According to HSE06 ΔSCF on r²SCAN+rVV10 geometries, a Xe atom (no bond to the surface) of reacted XeF2 (split into Xe (with no bond to the surface) and 2 × F (on Ge)) on Ge(100)-(2×1):H,OH with one of each on every dimer and all OH along the same edge of the row (surface coverage 0.78 nm⁻²) (remark: not checked against measurements; other products may be lower) has a Xe 3d5/2 core-level shift with respect to Xe bound to 2 F atoms in gaseous XeF$_2$ of -4.74 eV. According to PBEsol ΔSCF on r²SCAN+rVV10 geometries, a Xe atom (bonded to 2 F) of intact adsorbed XeF2 on pristine (101) facet of anatase TiO$_2$ (surface coverage 0.86 nm⁻²) (remark: not checked against measurements; at best metastable, as a reacted form is lower; less sure, as electrons probably drifted into a level that the hole pulls down) has a Xe 3d5/2 core-level shift with respect to Xe bound to 2 F atoms in gaseous XeF$_2$ of -1.44 eV.